DFT results

molybdenum iridium nitride Mo3IrN (Pm-3m, no. 221) by LDA (VWN) => D(E) averaged from about 0.2 eV below to about 0.2 eV above E_F 0.885 states/eV per atom